- a-HfO2/a-InGaZn4O7 interface with a nearby oxygen vacancy, layer: amorphous HfO2, distance from interface 2: 5.5 Å, bonded atoms: 4 Hf: HISS (remark: one site in one model; shallow levels aren't counted; a nearby site is lower; a lower state of another sort isn't counted; a lower structure may be missing) most stable charge state over the full E_F range of the a-InGaZn4O7 bandgap 2 e